Computed values

Calculations on an O atom (bonded to 3 Zn; 3.89 Å from the defect) at interstitial H (charge -1; as H on metal; nearest metals Zn at 1.6 Å, Zn at 1.7 Å, Zn at 2.9 Å, Zn at 3.1 Å and Ga at 3.2 Å) in amorphous GaZnO_x (Ga/Zn = 1/2) with DFT (r2SCAN) (remark: not checked against measurements; a learned potential made the glass; usually not the lowest form at this charge; without the cell's charged background, about 0.2 eV higher per unit of positive charge; with the core hole its sign may differ) yield an O 1s binding energy shift in the initial-state approximation, relative to the O mean in the pristine film of -0.80 eV and an initial-state chemical shift of the O 1s XPS binding energy from the same atom's defect-free value of -0.30 eV.
With r2SCAN on HSE06 geometries, we obtain for the N–N complex (N(O)–N(O)) in InGaZnO4 in P2/m, #10 (Ga and Zn ordered in rows, charge +1, spin 1/2, on the O site with 2 Ga and 2 Zn at a mean 1.99 Å and the O site with 2 Ga and 2 Zn at a mean 1.99 Å, about C2h symmetry, nucleus: Ga with 5 O at 1.88 to 2.16 Å, 3.55 Å from the atom with the most spin, mean of 4 alike) a N↑ − N↓ in the atom's Voronoi cell of 0.000 electrons.
With RPBE//rev-vdW-DF2, we obtain for the reaction PtCl2(CO)2* → PtCl2(CO)* + CO* on Si-terminated PtSi(011) (axes b < a < c) precovered with 2.5 H per nm² (slab area 1.58 × 10⁻¹⁴ cm² per cell) (remark: a pose with a barely broken bond is lower; an adsorbed state may be short-lived; it may split as it lands; a lower path, on which other bonds change too, may exist) a forward barrier Ea,fwd, referenced to the adsorbed reactant of 0.28 eV.
With r2SCAN+rVV10//rev-vdW-DF2, we obtain for the loss of one H atom from adsorbed CH3CNCH2 to the Co/Si-terminated CoSi2(110) surface, leaving CH3CNCH* and H* (remark: not checked against measurements) a reaction energy at infinite separation of the adsorbed species of 0.16 eV.
Calculations on C on O's site with added H near the interface of amorphous Al2O3 on amorphous InGa3Zn2O8 (1.8 Å into the amorphous InGa3Zn2O8 from interface 1) with TASK (remark: one site in one model; a metastable level in HSE06; the glass itself may hold the carrier; includes a wider rearrangement of the stack; the same calculation in HSE06 missed its lab check) yield a thermodynamic transition level ε(0/-1) relative to the valence band maximum of amorphous InGa3Zn2O8 of 1.95 eV.
With LAK on r2SCAN geometries, we obtain for a Zn atom (bonded to 4 O; to 3 O without the defect; 3.81 Å from the defect) at an O vacancy (charge 0; the missing O was bonded to 2 Ga and 1 Zn; nearest metals Ga at 1.5 Å, Ga at 1.6 Å, Zn at 3.3 Å, Ga at 3.3 Å and Ga at 3.5 Å) in amorphous Ga-Zn oxide (Ga:Zn = 2:1) (remark: such values missed their lab check; a learned potential made the glass) a QCC C_Q for Zn-67 of 17.8 MHz.
Calculations on Na/Nb co-doped BaTiO3 perovskite (4 Na replacing Ba and 4 Nb replacing Ti per 8 f.u.) (one special quasirandom structure, stress-free, SG Cc, pseudocubic axes a ≤ b ≤ c, single domain, 0 K, clamped) with DFT (LDA) (remark: the same calculation in r2SCAN+rVV10 missed its lab check; the cell is polar, so this may be a frozen ferroelectric's response) yield a smallest principal static dielectric constant εs,min of 57.6, a median eigenvalue of the static permittivity tensor εs of 90.3 and a largest principal zero-frequency dielectric constant of 115.
Calculations on a substitutional Au impurity at the Zr site in monoclinic ZrO2 (charge -2, spin 1/2, about C1 symmetry, nucleus: O with 2 Zr at 1.98 to 2.12 Å and 1 Au at 2.06 Å, 2.06 Å from the atom with the most spin) with hybrid DFT (HSE06) yield a spin-up minus spin-down p occupation in the atom's PAW sphere of 0.073 electrons.
Calculations on CH3OH(a) → CH3O(a) + H(a) on Rh(211) precovered with 1.7 hexafluoroacetylacetonato ligands/nm² (1.78 nm² cell, hfac: hexafluoroacetylacetonate) with optB88-vdW//rev-vdW-DF2 (remark: the same calculation in rev-vdW-DF2 missed its lab check on clean surfaces' barriers; the layer has a lower arrangement that the search missed; the search may have missed a lower arrangement of the layer; any barrier to entering the layer is left out) yield a saddle-point energy with respect to the gaseous reactant of -0.22 eV.
With DD-PBE0 on HSE06 geometries, we obtain for a pair made of the Si vacancy and a substitutional vanadium impurity at the Si site in 4H-SiC (4H polytype, charge -2, spin 1/2, on the hexagonal site of Si and the quasi-cubic site of Si, about C1 symmetry, nucleus: Si with 4 C at 1.83 to 1.91 Å, 1.83 Å from the atom with the most spin, the higher in isotropic coupling's size of 2 such) (remark: the ground state is unsure) a N↑ − N↓ in the atom's Voronoi cell of 0.011 electrons.
Calculations on a Pt interstitial in B20 RuSi with r2SCAN with HSE06 band edges (remark: a lower state may be missing; a charge may not be stable; this method missed its lab check) yield a q_min (lowest stable charge state) of -2 e.
Calculations on a surface N atom (bonded to 3 Ga, and to Si of the adsorbate; 0.2 Å above the adsorbate-free surface's top heavy atom) beside reacted SiHCl3 (split into Cl2HSi (on Ga and N) and Cl (on Ga)) on bare GaN(10-10) (coverage 1.01 per nm²) with PBEsol ΔSCF on r2SCAN+rVV10 geometries (remark: its lab check passed, but had no case like this; other products may be lower) yield a N 1s core ionization energy (relative to the vacuum level of the surface with no adsorbate, calibrated using one experimental peak) of 402.88 eV and a N 1s binding energy shift relative to the substrate peak of 0.80 eV.